Simulation summary

When ScTi3P2 [#107] is calculated with DFT (r2SCAN), the heat of formation is -1.18 eV per atom.